DFT results

trigonal AlGa2In3N6 (P31m), +1.5% [0001] uniaxial strain / GGA-PBEsol / calculated electronic band gap 0.46 eV
Cs2RbInF6 (Fm-3m) / PET-MAD-S 1.6 (machine-learned potential) / volume 21.1 Å³/atom
hexagonal NiO4Rb6 (P63mc) / PBE+U / total magnetic moment per atom 0.18 μB per atom
PtAsF, sheet, +3% uniaxial strain in its plane, at right angles to a shortest lattice vector / r²SCAN / lowest ω_opt(Γ) (< 0 if imaginary) 177.6 cm-1
InN / PET-OMAD-S (machine-learned potential) / bulk elastic modulus 129 GPa [experiment: bulk modulus = 139 GPa (wurtzite, from measured elastic constants)]
beta-N4Si3, +2.25% shear, axes [11-20] and [1-100] / GGA-PBE / electron band mass 0.51 m₀ [experiment: N4Si3 (amorphous): electron mass = 0.5 m_e (film, approximate value)]
Ni2CuInBi (P3m1), on the lattice of Ni2AuInBi / GGA-PBEsol / avg. NN distance r_NN 2.563 Å / mean bond length between the Cu site and its 12 nearest neighbours 2.857 Å
CaNiSi2O6 (C2/c), +2% uniaxial strain along [001], other dimensions held / GGA-PBE / maximum local spin moment 1.626 μ_B / total energy per atom referenced to zero strain 2.633 meV/atom / uniaxial stress (tension positive) 4.122 GPa
orthorhombic O3PbSn (Amm2) / DFT-LDA / electron band mass 0.28 m₀
tetragonal Se2Zr (P42/nmc) / DFT-LDA / volume 22.8 Å³/atom
mu-Co6Nb7 / SevenNet-0 (machine-learned potential) / formation energy from the elements -0.16 eV atom⁻¹
cubic Ge5N8Sn (F-43m) / WC (remark: doubtful: it includes the strain energy of another functional's geometry) / formation energy from the elements -0.04 eV atom⁻¹
tetragonal Ge2STe (P4/mmm) / GGA-PBEsol / mass density 5.579 g/cc / avg. NN distance r_NN 2.831 Å / a-axis lattice constant 4.003 Å / c 5.662 Å / mean bond length between the Ge site and its 6 nearest neighbours 2.831 Å
B2 RuAl (Pm-3m), -2.4% biaxial strain in the (001) plane / r²SCAN / lowest ω_opt(Γ) (< 0 if imaginary) 337.6 cm-1
monoclinic Ge5N8Si (Pm), +0.8% (001) biaxial strain / PBE+D3 / calculated minimum direct energy gap 2.493 eV
SeTeZr, sheet / PET-OMAD-S (machine-learned potential) / mean in-plane stiffness (2D Young's modulus) 33.50 N/m